Relaxed structures from a DFT study of atomic O adsorbed on Ni-terminated δ-Ni2Si(100) (axes b < a < c) precovered with 5.7 CO per nm²

They can include metastable forms and reference structures, such as a clean host or a free molecule. Learned potentials proposed many of the starting structures, and made any amorphous part.

A slab (C6Ni48O7Si24), relaxed in rev-vdW-DF2 with the first 32 atoms held:
85
Lattice="10.2355 0 0 -0.551 10.2207 0 0 0 22.5" pbc="T T F"
Ni 0.311 1.679 6
Ni 7.85 4.234 6
Ni 5.154 6.789 6
Ni 2.457 9.344 6
Ni 4.737 0.949 6.646
Ni 2.041 3.504 6.646
Ni 9.58 6.059 6.646
Ni 6.883 8.614 6.646
Si 9.008 0.055 6.872
Si 6.311 2.61 6.872
Si 3.615 5.165 6.872
Si 0.918 7.72 6.872
Si 2.542 1.332 7.232
Si -0.155 3.887 7.232
Si 7.384 6.443 7.232
Si 4.687 8.998 7.232
Ni 8.507 2.226 7.459
Ni 5.81 4.782 7.459
Ni 3.114 7.337 7.459
Ni 0.417 9.892 7.459
Ni 6.777 0.401 8.104
Ni 4.081 2.956 8.104
Ni 1.384 5.511 8.104
Ni 8.923 8.067 8.104
Ni 0.762 2.154 8.508
Ni 8.3 4.709 8.508
Ni 5.604 7.264 8.508
Ni 2.907 9.819 8.508
Ni 9.268 0.329 9.154
Ni 6.571 2.884 9.154
Ni 3.874 5.439 9.154
Ni 1.178 7.994 9.154
Si 5.01 1.202 9.315
Si 2.301 3.781 9.299
Si 9.842 6.334 9.299
Si 7.121 8.9 9.315
Si 6.054 5.045 9.727
Si 0.667 10.15 9.727
Si 8.736 2.468 9.792
Si 3.326 7.561 9.798
Ni 2.811 1.602 9.891
Ni 0.074 4.129 9.899
Ni 7.639 6.726 9.891
Ni 4.883 9.204 10.025
Ni 7.181 0.827 10.553
Ni 1.788 5.938 10.587
Ni 4.572 3.458 10.654
Ni 9.398 8.584 10.654
Ni 5.184 6.74 11.021
Ni 2.407 9.372 11.021
Ni 0.362 1.608 11.061
Ni 7.777 4.281 11.061
Ni 4.733 0.925 11.54
Ni 1.995 3.443 11.502
Ni 9.521 6.011 11.503
Ni 6.86 8.609 11.54
Si 3.518 5.059 12.111
Si 0.817 7.618 12.111
Si 8.992 0.002 12.15
Si 2.535 1.262 12.168
Ni 8.505 2.224 12.185
Si 6.259 2.591 12.151
Si -0.182 3.859 12.212
Si 7.315 6.432 12.169
Ni 3.038 7.257 12.267
Si 4.806 9.123 12.432
Ni 5.76 4.797 12.605
Ni 0.435 9.843 12.605
Ni 6.86 0.488 12.97
Ni 3.991 2.867 12.989
Ni 1.32 5.444 12.96
Ni 8.838 7.973 12.989
O 3.992 8.264 13.527
C 5.884 5.086 14.35
C 0.722 9.978 14.349
C 6.788 0.412 14.736
C 3.758 2.686 14.738
C 1.318 5.443 14.73
C 8.666 7.735 14.738
O 5.947 5.276 15.482
O 0.912 10.047 15.481
O 6.749 0.372 15.883
O 3.596 2.556 15.868
O 1.323 5.45 15.879
O 8.543 7.57 15.868

A slab (C6Ni48O7Si24), relaxed in rev-vdW-DF2 with the first 32 atoms held:
85
Lattice="10.2355 0 0 -0.551 10.2207 0 0 0 22.5" pbc="T T F"
Ni 0.311 1.679 6
Ni 7.85 4.234 6
Ni 5.154 6.789 6
Ni 2.457 9.344 6
Ni 4.737 0.949 6.646
Ni 2.041 3.504 6.646
Ni 9.58 6.059 6.646
Ni 6.883 8.614 6.646
Si 9.008 0.055 6.872
Si 6.311 2.61 6.872
Si 3.615 5.165 6.872
Si 0.918 7.72 6.872
Si 2.542 1.332 7.232
Si -0.155 3.887 7.232
Si 7.384 6.443 7.232
Si 4.687 8.998 7.232
Ni 8.507 2.226 7.459
Ni 5.81 4.782 7.459
Ni 3.114 7.337 7.459
Ni 0.417 9.892 7.459
Ni 6.777 0.401 8.104
Ni 4.081 2.956 8.104
Ni 1.384 5.511 8.104
Ni 8.923 8.067 8.104
Ni 0.762 2.154 8.508
Ni 8.3 4.709 8.508
Ni 5.604 7.264 8.508
Ni 2.907 9.819 8.508
Ni 9.268 0.329 9.154
Ni 6.571 2.884 9.154
Ni 3.874 5.439 9.154
Ni 1.178 7.994 9.154
Si 4.982 1.235 9.311
Si 2.311 3.764 9.309
Si 9.842 6.333 9.306
Si 7.145 8.891 9.295
Si 8.741 2.477 9.745
Si 6.063 5.038 9.736
Si 3.341 7.579 9.796
Si 0.638 10.131 9.794
Ni 0.084 4.129 9.885
Ni 7.625 6.694 9.889
Ni 4.934 9.271 9.891
Ni 2.771 1.58 9.998
Ni 7.248 0.901 10.65
Ni 1.772 5.923 10.557
Ni 9.339 8.487 10.585
Ni 4.579 3.491 10.666
Ni 0.269 1.705 11.017
Ni 2.493 9.398 11.012
Ni 7.81 4.171 11.062
Ni 5.171 6.736 11.062
Ni 4.734 0.953 11.534
Ni 2.04 3.483 11.531
Ni 9.524 5.97 11.512
Ni 6.812 8.576 11.497
Si 6.287 2.558 12.142
Si 8.358 10.172 12.109
Si -0.146 3.83 12.184
Si 3.571 5.133 12.152
Si 7.361 6.421 12.174
Ni 3.047 7.323 12.202
Si 0.804 7.594 12.153
Si 4.615 8.972 12.189
Ni 0.336 9.795 12.271
Si 2.641 1.439 12.385
Ni 8.521 2.188 12.568
Ni 5.841 4.8 12.608
Ni 6.696 0.313 12.991
Ni 4.125 2.991 13.027
Ni 1.354 5.457 12.955
Ni 8.838 7.996 12.951
O 1.819 0.625 13.509
C 8.777 2.357 14.312
C 6.1 4.978 14.349
C 6.51 0.099 14.742
C 1.289 5.411 14.725
C 8.786 7.95 14.719
C 3.889 2.727 14.765
O 8.941 2.467 15.445
O 6.282 5.083 15.48
O 3.738 2.555 15.89
O 1.248 5.376 15.872
O 8.749 7.918 15.867
O 5.827 10.173 15.874

A slab (C6Ni48O6Si24), relaxed in rev-vdW-DF2 with the first 32 atoms held:
84
Lattice="10.2355 0 0 -0.551 10.2207 0 0 0 22.5" pbc="T T F"
Ni 0.311 1.679 6
Ni 7.85 4.234 6
Ni 5.154 6.789 6
Ni 2.457 9.344 6
Ni 4.737 0.949 6.646
Ni 2.041 3.504 6.646
Ni 9.58 6.059 6.646
Ni 6.883 8.614 6.646
Si 9.008 0.055 6.872
Si 6.311 2.61 6.872
Si 3.615 5.165 6.872
Si 0.918 7.72 6.872
Si 2.542 1.332 7.232
Si -0.155 3.887 7.232
Si 7.384 6.443 7.232
Si 4.687 8.998 7.232
Ni 8.507 2.226 7.459
Ni 5.81 4.782 7.459
Ni 3.114 7.337 7.459
Ni 0.417 9.892 7.459
Ni 6.777 0.401 8.104
Ni 4.081 2.956 8.104
Ni 1.384 5.511 8.104
Ni 8.923 8.067 8.104
Ni 0.762 2.154 8.508
Ni 8.3 4.709 8.508
Ni 5.604 7.264 8.508
Ni 2.907 9.819 8.508
Ni 9.268 0.329 9.154
Ni 6.571 2.884 9.154
Ni 3.874 5.439 9.154
Ni 1.178 7.994 9.154
Si 5.002 1.224 9.304
Si 2.302 3.783 9.306
Si 9.845 6.335 9.306
Si 7.144 8.893 9.304
Si 6.059 5.045 9.724
Si 0.666 10.155 9.724
Si 8.723 2.455 9.801
Si 3.329 7.564 9.803
Ni 2.801 1.606 9.898
Ni 0.065 4.12 9.901
Ni 7.644 6.716 9.898
Ni 4.907 9.229 9.9
Ni 7.167 0.812 10.563
Ni 1.774 5.922 10.567
Ni 4.574 3.479 10.67
Ni 9.419 8.588 10.67
Ni 0.343 1.62 11.064
Ni 7.79 4.262 11.064
Ni 5.184 6.726 11.069
Ni 2.393 9.372 11.069
Ni 4.704 0.903 11.509
Ni 2 3.469 11.513
Ni 9.547 6.016 11.513
Ni 6.84 8.579 11.509
Si 2.502 1.29 12.173
Ni 8.476 2.193 12.214
Si 6.234 2.533 12.159
Si -0.187 3.853 12.217
Si 3.543 5.083 12.171
Si 7.344 6.401 12.173
Ni 3.082 7.303 12.218
Si 0.84 7.644 12.171
Si 4.655 8.963 12.217
Si 8.384 10.194 12.159
Ni 5.797 4.764 12.649
Ni 0.4 9.878 12.649
Ni 6.739 0.36 12.956
Ni 3.992 2.857 12.993
Ni 1.345 5.469 12.96
Ni 8.829 7.972 12.993
C 6.035 4.957 14.395
C 0.582 10.124 14.395
C 6.691 0.305 14.724
C 3.818 2.62 14.739
C 1.285 5.404 14.727
C 8.607 7.781 14.739
O 1.233 0.057 15.53
O 6.184 5.064 15.53
O 6.665 0.273 15.873
O 3.707 2.452 15.871
O 1.248 5.361 15.876
O 8.449 7.656 15.871
